Calculated properties

trigonal WLi$_2$F$_6$ (space group P$\bar{3}$1m, trigonal), neutral $\mathrm{W_{Li}}$, periodic cell with 27 atoms
functional: GGA-PBEsol
DOS within ~0.4 eV of E$_F$: 0.848 states/eV per atom

Ti2Fe (space group I4/mmm), (110) surface, 10.4 Å film
functional: DFT-LDA
remark: doubtful: it includes the strain energy of another functional's geometry
surface energy σ: 2.22 J/m^2